r2SCAN meta-GGA gives an O atom (bonded to 3 Ga; 2.17 Å from the defect) at interstitial H (charge -1; as a hydroxyl; nearest metals Zn at 2.6 Å, Zn at 2.7 Å, Ga at 2.7 Å, In at 2.8 Å and Ga at 2.9 Å) in amorphous 1:3:2 indium-gallium-zinc oxide (remark: such values missed their lab check; a learned potential made the glass; metals trap two of the electrons, and in HSE06 such forms are almost never as stable as charge +1) a NQCC C_Q for ¹⁷O of 5.87 MHz and an asymmetry parameter of the nuclear quadrupole interaction of 0.23.

HSE06 on r2SCAN geometries predicts that an O atom (of a hydroxyl; neighbours Ga at 1.92 Å (which has 4 O), Ga at 2.13 Å (5 O), In at 2.42 Å (6 O); H at 0.991 Å; 0.99 Å from the defect) at interstitial H (charge -1; as a hydroxyl; nearest metals Ga at 2.4 Å, Ga at 2.5 Å, Ga at 2.6 Å, Ga at 2.6 Å and In at 2.8 Å) in amorphous In-Ga mixed oxide with a molar In-to-Ga ratio of 1:2 (remark: such values missed their lab check; a learned potential made the glass; metals trap two of the electrons, and in HSE06 such forms are almost never as stable as charge +1; includes a lasting rearrangement of the glass) has a NQCC C_Q for ¹⁷O of 4.58 MHz and an asymmetry parameter of the nuclear quadrupole interaction of 0.73.

r2SCAN meta-GGA predicts that an O atom (bonded to 2 Ga and 1 Zn; 3.78 Å from the defect) at an O vacancy holding two H (charge 0; as two H on metals; the missing O was bonded to 2 Ga and 1 Zn; nearest metals Ga at 1.7 Å, Ga at 2.9 Å, Ga at 3.1 Å, Zn at 3.6 Å and Ga at 3.7 Å) in amorphous Ga-Zn mixed oxide with a molar Ga-to-Zn ratio of 1:1 (remark: such values missed their lab check; a learned potential made the glass; includes a lasting rearrangement of the glass) has a NQCC C_Q for ¹⁷O of 5.28 MHz and an asymmetry parameter of the nuclear quadrupole interaction of 0.05.

LAK on r2SCAN geometries predicts that an O atom (bonded to 3 In and 1 Zn; 3.67 Å from the defect) at an O vacancy holding one H (charge -1; as H on metal; the missing O was bonded to 1 In and 3 Zn; nearest metals Zn at 1.8 Å, Zn at 2.0 Å, Zn at 2.2 Å, In at 2.7 Å and Zn at 3.0 Å) in amorphous In-Zn mixed oxide with a molar In-to-Zn ratio of 1:5 (remark: such values missed their lab check; a learned potential made the glass; it may ionize in a larger cell; metals trap two of the electrons, and in HSE06 such forms are almost never as stable as charge +1; includes a lasting rearrangement of the glass) has a NQCC C_Q for ¹⁷O of -2.12 MHz.

r2SCAN meta-GGA gives an O atom (neighbours In at 2.10 Å (which has 5 O), In at 2.12 Å (6 O), In at 2.13 Å (5 O), In at 2.56 Å (6 O); 2.59 Å from the defect) at interstitial H (charge -1; as H on metal; nearest metals Ga at 1.5 Å, In at 2.5 Å, Ga at 2.6 Å, Ga at 3.1 Å and In at 3.4 Å) in amorphous In-Ga oxide (In:Ga = 2:1) (remark: such values missed their lab check; a learned potential made the glass; usually not the lowest form at this charge; includes a lasting rearrangement of the glass) a NQCC C_Q for ¹⁷O of 3.65 MHz and an asymmetry parameter of the nuclear quadrupole interaction of 0.11.

LAK on r2SCAN geometries gives an O atom (bonded to 4 Zn; 2.72 Å from the defect) at an O vacancy holding one H (charge +1; as H on metal; the missing O was bonded to 4 Zn; nearest metals Zn at 1.7 Å, Zn at 1.9 Å, Zn at 2.1 Å, Zn at 2.4 Å and Zn at 3.4 Å) in amorphous Ga-Zn mixed oxide with a molar Ga-to-Zn ratio of 1:2 (remark: such values missed their lab check; a learned potential made the glass) a NQCC C_Q for ¹⁷O of 3.30 MHz.

r2SCAN meta-GGA gives an O atom (bonded to 4 In; 3.95 Å from the defect) at interstitial H (charge -1; as a hydroxyl; nearest metals In at 2.6 Å, In at 2.6 Å, In at 2.7 Å, Zn at 2.9 Å and In at 2.9 Å) in amorphous In-Zn mixed oxide with a molar In-to-Zn ratio of 5:1 (remark: such values missed their lab check; a learned potential made the glass; it may ionize in a larger cell; metals trap two of the electrons, and in HSE06 such forms are almost never as stable as charge +1; includes a lasting rearrangement of the glass) a NQCC C_Q for ¹⁷O of 0.97 MHz and an asymmetry parameter of the nuclear quadrupole interaction of 0.14.

r2SCAN meta-GGA predicts that an O atom (bonded to 1 Ga and 3 Zn at 1.91 to 2.23 Å) in amorphous Ga-Zn mixed oxide with a molar Ga-to-Zn ratio of 2:1 (sample 3, generated by quenching, no defect introduced) (remark: such values missed their lab check; a learned potential made the glass) has a NQCC C_Q for ¹⁷O of 3.05 MHz and an asymmetry parameter of the nuclear quadrupole interaction of 0.72.

r2SCAN meta-GGA gives an O atom (of a hydroxyl; neighbours Ga at 1.94 Å (which has 5 O), In at 2.31 Å (6 O); H at 0.968 Å; 0.97 Å from the defect) at interstitial H (charge +1; as a hydroxyl; nearest metals Ga at 2.4 Å, Ga at 2.6 Å, In at 2.8 Å, In at 3.1 Å and Zn at 3.3 Å) in InGaZnO4 (amorphous, low density, 5.24 g/cm³) (remark: such values missed their lab check; a learned potential made the glass; includes a lasting rearrangement of the glass) a NQCC C_Q for ¹⁷O of -6.77 MHz and an asymmetry parameter of the nuclear quadrupole interaction of 0.84.

HSE06 on r2SCAN geometries predicts that an O atom (bonded to 2 In and 2 Zn; 3.05 Å from the defect) at interstitial H (charge -1; as a hydroxyl; nearest metals Zn at 2.4 Å, Zn at 2.5 Å, In at 2.9 Å, Zn at 3.0 Å and In at 3.1 Å) in amorphous In-Zn oxide (In:Zn = 1:2) (remark: such values missed their lab check; a learned potential made the glass; it may ionize in a larger cell; metals trap two of the electrons, and in HSE06 such forms are almost never as stable as charge +1; includes a lasting rearrangement of the glass) has a NQCC C_Q for ¹⁷O of -2.86 MHz.

LAK on r2SCAN geometries predicts that an O atom (bonded to 3 In and 1 Zn; 3.90 Å from the defect) at interstitial H (charge +1; as a hydroxyl; nearest metals In at 2.7 Å, In at 2.8 Å, Zn at 2.8 Å, In at 2.9 Å and In at 3.1 Å) in amorphous In-Zn mixed oxide with a molar In-to-Zn ratio of 2:1 (remark: such values missed their lab check; a learned potential made the glass; the sign means little, as η is near 1) has a NQCC C_Q for ¹⁷O of -1.42 MHz.

HSE06 on r2SCAN geometries gives an O atom (bonded to 3 Ga; 3.67 Å from the defect) at interstitial H (charge -1; as H on metal; nearest metals Zn at 1.6 Å, Ga at 1.8 Å, Ga at 2.7 Å, Ga at 2.8 Å and Ga at 2.8 Å) in amorphous Ga-Zn mixed oxide with a molar Ga-to-Zn ratio of 5:1 (remark: such values missed their lab check; a learned potential made the glass; usually not the lowest form at this charge) a NQCC C_Q for ¹⁷O of 5.72 MHz.

LAK on r2SCAN geometries gives an O atom (bonded to 3 In; 2.68 Å from the defect) at interstitial H (charge -1; as H on metal; nearest metals In at 1.7 Å, Ga at 2.6 Å, In at 2.7 Å, Ga at 2.8 Å and Zn at 2.8 Å) in amorphous 1:4:1 indium-gallium-zinc oxide (remark: such values missed their lab check; a learned potential made the glass; usually not the lowest form at this charge; the sign means little, as η is near 1) a NQCC C_Q for ¹⁷O of -2.75 MHz.

HSE06 on r2SCAN geometries predicts that an O atom (bonded to 3 In at 2.07 to 2.11 Å) in amorphous 3:1:1 indium-gallium-zinc oxide (sample 8, generated by quenching, no defect introduced) (remark: such values missed their lab check; a learned potential made the glass) has a NQCC C_Q for ¹⁷O of 4.65 MHz.

r2SCAN meta-GGA gives an O atom (bonded to 4 Zn; 2.58 Å from the defect) at an O vacancy holding one H (charge -1; as H on metal; the missing O was bonded to 1 Ga and 3 Zn; nearest metals Zn at 1.5 Å, Ga at 1.7 Å, Zn at 2.0 Å, Zn at 2.3 Å and Ga at 3.4 Å) in amorphous In-Ga-Zn oxide (In:Ga:Zn = 1:3:6) (remark: such values missed their lab check; a learned potential made the glass; metals trap two of the electrons, and in HSE06 such forms are almost never as stable as charge +1; the sign means little, as η is near 1) a NQCC C_Q for ¹⁷O of 2.53 MHz and an asymmetry parameter of the nuclear quadrupole interaction of 0.97.

HSE06 on r2SCAN geometries gives an O atom (bonded to 1 In, 1 Ga and 1 Zn; 3.86 Å from the defect) at interstitial H (charge -1; as a hydroxyl; nearest metals Ga at 2.3 Å, Ga at 2.6 Å, Zn at 2.6 Å, Ga at 2.7 Å and In at 2.9 Å) in amorphous In-Ga-Zn oxide (In:Ga:Zn = 3:2:1) (remark: such values missed their lab check; a learned potential made the glass; it may ionize in a larger cell; metals trap two of the electrons, and in HSE06 such forms are almost never as stable as charge +1) a NQCC C_Q for ¹⁷O of 5.82 MHz.

HSE06 on r2SCAN geometries gives an O atom (bonded to 1 Ga and 3 Zn; 2.72 Å from the defect) at an O vacancy (charge 0; the missing O was bonded to 2 Ga and 1 Zn; nearest metals Ga at 1.6 Å, Ga at 1.8 Å, Zn at 2.5 Å, Zn at 3.0 Å and Zn at 3.4 Å) in amorphous Ga-Zn mixed oxide with a molar Ga-to-Zn ratio of 1:5 (remark: such values missed their lab check; a learned potential made the glass) a NQCC C_Q for ¹⁷O of -0.63 MHz.

r2SCAN meta-GGA predicts that an O atom (bonded to 1 In, 1 Ga and 2 Zn; 2.13 Å from the defect) at an O vacancy holding two H (charge +2; as one H on metal and a hydroxyl; the missing O was bonded to 4 Zn; nearest metals Zn at 1.9 Å, Zn at 1.9 Å, Zn at 2.0 Å, Zn at 2.0 Å and Ga at 3.6 Å) in amorphous 5:1:6 indium-gallium-zinc oxide (remark: such values missed their lab check; a learned potential made the glass) has a NQCC C_Q for ¹⁷O of -2.75 MHz and an asymmetry parameter of the nuclear quadrupole interaction of 0.79.

r2SCAN meta-GGA predicts that an O atom (neighbours In at 2.13 Å (which has 5 O), In at 2.16 Å (5 O), In at 2.23 Å (6 O), In at 2.27 Å (6 O); 2.84 Å from the defect) at an O vacancy (charge 0; the missing O was bonded to 1 In, 1 Ga and 1 Zn; nearest metals Ga at 1.7 Å, Zn at 1.7 Å, In at 2.2 Å, In at 3.0 Å and Zn at 3.3 Å) in amorphous 2:1:3 indium-gallium-zinc oxide (remark: such values missed their lab check; a learned potential made the glass) has a NQCC C_Q for ¹⁷O of 2.65 MHz and an asymmetry parameter of the nuclear quadrupole interaction of 0.38.

HSE06 on r2SCAN geometries predicts that an O atom (bonded to 3 In and 1 Zn; 3.99 Å from the defect) at an O vacancy (charge +2; the missing O was bonded to 2 In and 1 Zn; nearest metals Zn at 2.2 Å, In at 2.6 Å, In at 2.6 Å, Zn at 2.9 Å and In at 3.1 Å) in amorphous 3:1:2 indium-gallium-zinc oxide (remark: such values missed their lab check; a learned potential made the glass) has a NQCC C_Q for ¹⁷O of -2.09 MHz.

HSE06 on r2SCAN geometries gives an O atom (bonded to 1 In, 1 Ga and 1 Zn; 2.86 Å from the defect) at an O vacancy holding one H (charge +1; as H on metal; the missing O was bonded to 1 In, 1 Ga and 2 Zn; nearest metals Zn at 1.9 Å, Zn at 2.0 Å, Ga at 2.1 Å, In at 2.4 Å and In at 3.3 Å) in amorphous In-Ga-Zn oxide (In:Ga:Zn = 2:3:1) (remark: such values missed their lab check; a learned potential made the glass) a NQCC C_Q for ¹⁷O of 4.73 MHz.

HSE06 on r2SCAN geometries gives an O atom (bonded to 3 In and 1 Zn at 2.00 to 2.31 Å) in amorphous In-Zn oxide (In:Zn = 1:1) (defect-free, quenched sample 7) (remark: such values missed their lab check; a learned potential made the glass) a NQCC C_Q for ¹⁷O of 2.82 MHz.

HSE06 on r2SCAN geometries predicts that an O atom (bonded to 2 In and 2 Ga; 3.23 Å from the defect) at interstitial H (charge -1; as H on metal; nearest metals Ga at 1.8 Å, In at 2.1 Å, In at 2.3 Å, In at 3.0 Å and Ga at 3.3 Å) in amorphous In-Ga oxide (In:Ga = 1:1) (remark: such values missed their lab check; a learned potential made the glass; usually not the lowest form at this charge) has a NQCC C_Q for ¹⁷O of 2.50 MHz.

HSE06 on r2SCAN geometries predicts that an O atom (bonded to 3 In and 1 Ga; 3.37 Å from the defect) at an O vacancy (charge +2; the missing O was bonded to 3 In; nearest metals In at 2.3 Å, In at 2.4 Å, In at 2.8 Å, In at 3.6 Å and In at 3.6 Å) in amorphous 4:1:1 indium-gallium-zinc oxide (remark: such values missed their lab check; a learned potential made the glass; includes a lasting rearrangement of the glass; the sign means little, as η is near 1) has a NQCC C_Q for ¹⁷O of -3.97 MHz.

r2SCAN meta-GGA predicts that an O atom (bonded to 2 Ga and 1 Zn; 3.24 Å from the defect) at an O vacancy holding one H (charge -1; as H on metal; the missing O was bonded to 2 Ga and 1 Zn; nearest metals Ga at 1.4 Å, Ga at 2.1 Å, Zn at 2.6 Å, Ga at 2.9 Å and Ga at 3.1 Å) in amorphous 1:2:1 indium-gallium-zinc oxide (remark: such values missed their lab check; a learned potential made the glass; it may ionize in a larger cell; metals trap two of the electrons, and in HSE06 such forms are almost never as stable as charge +1) has a NQCC C_Q for ¹⁷O of 5.38 MHz and an asymmetry parameter of the nuclear quadrupole interaction of 0.54.

r2SCAN meta-GGA gives an O atom (bonded to 1 In and 3 Zn; 3.04 Å from the defect) at interstitial H (charge -1; as H on metal; nearest metals Zn at 1.5 Å, Zn at 1.8 Å, Zn at 2.1 Å, Zn at 2.7 Å and Zn at 3.1 Å) in amorphous In-Zn mixed oxide with a molar In-to-Zn ratio of 1:3 (remark: such values missed their lab check; a learned potential made the glass; usually not the lowest form at this charge) a NQCC C_Q for ¹⁷O of 2.94 MHz and an asymmetry parameter of the nuclear quadrupole interaction of 0.60.

r2SCAN meta-GGA gives an O atom (bonded to 3 Ga; 2.92 Å from the defect) at an O vacancy (charge 0; the missing O was bonded to 3 Ga; nearest metals Ga at 1.5 Å, Ga at 1.8 Å, Ga at 2.4 Å, Ga at 2.9 Å and In at 3.6 Å) in amorphous In-Ga mixed oxide with a molar In-to-Ga ratio of 1:5 (remark: such values missed their lab check; a learned potential made the glass) a NQCC C_Q for ¹⁷O of 5.14 MHz and an asymmetry parameter of the nuclear quadrupole interaction of 0.62.

HSE06 on r2SCAN geometries gives an O atom (bonded to 3 In and 1 Zn at 2.10 to 2.20 Å) in amorphous In-Ga-Zn oxide (In:Ga:Zn = 10:1:1) (defect-free, quenched sample 7) (remark: such values missed their lab check; a learned potential made the glass) a NQCC C_Q for ¹⁷O of 3.30 MHz.

LAK on r2SCAN geometries gives an O atom (bonded to 3 In and 1 Ga; 3.46 Å from the defect) at an O vacancy holding two H (charge +2; as one H on metal and a hydroxyl; the missing O was bonded to 3 In and 1 Ga; nearest metals Ga at 2.0 Å, In at 2.1 Å, In at 2.2 Å, In at 2.4 Å and In at 3.6 Å) in amorphous In-Ga oxide (In:Ga = 3:1) (remark: such values missed their lab check; a learned potential made the glass) a NQCC C_Q for ¹⁷O of 2.57 MHz.

r2SCAN meta-GGA predicts that an O atom (bonded to 1 In, 1 Ga and 2 Zn at 1.84 to 2.19 Å) in amorphous 1:1:4 indium-gallium-zinc oxide (sample 5, generated by quenching, no defect introduced) (remark: such values missed their lab check; a learned potential made the glass) has a NQCC C_Q for ¹⁷O of 1.53 MHz and an asymmetry parameter of the nuclear quadrupole interaction of 0.65.